Simulation summary

[DFT-r2SCAN] Rb2Cd3ZnF12 (R-3m): ρ × λ (worst axis) = 69.3 ×10⁻¹⁶ Ω m², spin polarization P of the electric current = -100 %
[DFT-r2SCAN] Sc2ZrSn (P4/mmm): ρ × λ (worst axis) = 16.9 ×10⁻¹⁶ Ω m², spin polarization P of the electric current = -17 %
[DFT-r2SCAN] Pt8Ga2Sb (C2/m): ρ × λ (worst axis) = 16.3 ×10⁻¹⁶ Ω m²
[DFT-r2SCAN] Sr2CuGa3Sn4 (P-4m2): ρ × λ (worst axis) = 98.8 ×10⁻¹⁶ Ω m²
[DFT-r2SCAN] ordered AgTe0.2Se0.8 (P-1): ρ × λ (worst axis) = 504 ×10⁻¹⁶ Ω m²
[DFT-r2SCAN] Mg4PdSn (C2/c): ρ × λ (worst axis) = 25.8 ×10⁻¹⁶ Ω m²
[DFT-r2SCAN] YCuZn4 (Pmma): ρ × λ (worst axis) = 22.6 ×10⁻¹⁶ Ω m²
[DFT-r2SCAN] Ca2MgPt3Zn4 (P-4m2): ρ × λ (worst axis) = 23.0 ×10⁻¹⁶ Ω m²
[DFT-r2SCAN] Gd3Mg3PtGe2 (P-62m): ρ × λ (worst axis) = 48.4 ×10⁻¹⁶ Ω m²
[DFT-r2SCAN] Fe3IrPt6 (P2_1/m): ρ × λ (worst axis) = 27.9 ×10⁻¹⁶ Ω m², spin polarization P of the electric current = 55 %
[DFT-r2SCAN] Mg2Pd4Cu2B (I4/mmm): ρ × λ (worst axis) = 17.0 ×10⁻¹⁶ Ω m²
[DFT-r2SCAN] Ba3Pd2Sn7 (Cmmm): ρ × λ (worst axis) = 41.3 ×10⁻¹⁶ Ω m²
[DFT-r2SCAN] NiPd3Se6 (R3): ρ × λ (worst axis) = 28.3 ×10⁻¹⁶ Ω m²
[DFT-r2SCAN] Zr2MoPt (P4/mmm): ρ × λ (worst axis) = 17.0 ×10⁻¹⁶ Ω m²
[DFT-r2SCAN] Co2PdPt6 (C2/m): ρ × λ (worst axis) = 12.5 ×10⁻¹⁶ Ω m², spin polarization P of the electric current = 9 %
[DFT-r2SCAN] Zr2CoGe (Pmn21): ρ × λ (worst axis) = 40.1 ×10⁻¹⁶ Ω m²
[DFT-r2SCAN] Ca2MnGa3 (P6_3/mmc): ρ × λ (worst axis) = 50.7 ×10⁻¹⁶ Ω m²
[DFT-r2SCAN] MgAgAu2 (I4/mmm): ρ × λ (worst axis) = 9.34 ×10⁻¹⁶ Ω m²
[DFT-r2SCAN] La2RuZn (Amm2): ρ × λ (worst axis) = 28.3 ×10⁻¹⁶ Ω m²
[DFT-r2SCAN] Ta5Ga2C3 (R-3m): ρ × λ (worst axis) = 85.2 ×10⁻¹⁶ Ω m²
[DFT-r2SCAN] Co3GaSn5 (C2/m): ρ × λ (worst axis) = 52.0 ×10⁻¹⁶ Ω m², spin polarization P of the electric current = 56 %
[DFT-r2SCAN] Ti3B3N (Cmcm): ρ × λ (worst axis) = 32.6 ×10⁻¹⁶ Ω m²
[DFT-r2SCAN] Y5Sn3C (P6_3/mcm): ρ × λ (worst axis) = 72.6 ×10⁻¹⁶ Ω m², spin polarization P of the electric current = -19 %
[DFT-r2SCAN] LaFeRuGe2 (I-4m2): ρ × λ (worst axis) = 30.4 ×10⁻¹⁶ Ω m²